First-principles data

Pt3Ba2 [#166]
functional: r2SCAN meta-GGA
atomic volume: 28 Å³/atom

YScO2 [#166]
functional: HISS
atomic volume: 16 Å³/atom

Cu3Ni [#221]
functional: GGA-PBEsol
atomic volume: 11 Å³/atom

Mg4Mn4Si3Ge [I4mm]
functional: HSE06 hybrid DFT
remark: not the ground state; doubtful
atomic volume: 18 Å³/atom